crystal, space group, functional, maximum on-site magnetic moment [μ_B], magnetic polarization J [T], energetic preference for ferromagnetism over the lowest-lying alternative ordering [meV per magnetic atom]
NiHfCl₆ (nickel hafnium chloride), P3̄1c, r2SCAN+rVV10, 1.60, 0.00, -1